Simulation summary

HSE06 hybrid DFT run on ScTiCu4Al2(1 1 0) surface [I41/amd], t_film = 4.3 Å finished: work function = 3.94 eV
DFT (PBEsol) run on CrWN2(11-20) surface [R3m], t_film = 4.3 Å (remark: not the ground state) finished: work function = 4.36 eV
r²SCAN+SOC run on LaScP(1 0 0) surface [I4/mmm], t_film = 8.3 Å finished: work function = 2.98 eV
BEEF-vdW run on Sc4AsSe4(0 0 1) surface [I4/m], t_film = 5.4 Å finished: work function = 3.89 eV
SCAN+rVV10 run on CuNb2Se6 [C2/m], freestanding sheet, number of layers: 2 finished: work function = 5.21 eV
r²SCAN+rVV10 run on MgTi4N5(0 0 1) surface [Immm], t_film = 22.4 Å finished: work function = 3.26 eV
r2SCAN meta-GGA run on BiMnSe3(0 1 0) surface [P21/m], t_film = 7.3 Å (remark: doubtful) finished: work function = 4.54 eV
DFT (PBEsol) run on CaLaPd4Ga2(11-20) surface [P-6m2], t_film = 6.5 Å finished: work function = 3.64 eV
r²SCAN+D3(BJ) run on Hf3V2S10 [C2/m], sheet, 2 layers finished: work function = 6.36 eV
HSE06 hybrid DFT run on MAX-phase V2GaC(11-20) surface, t_film = 7.3 Å finished: work function = 3.66 eV
HSE06 hybrid DFT run on Hf5Rh4Cu(1 1 0) surface [P4/mmm], t_film = 4.6 Å finished: work function = 3.91 eV
r²SCAN+SOC run on HfTi5In6(0 0 1) surface [Immm], t_film = 6.3 Å finished: work function = 4.14 eV